DFT (LDA) gives FeRhCaP₂ (I-4m2) a formation energy per atom of -1.01 eV atom⁻¹.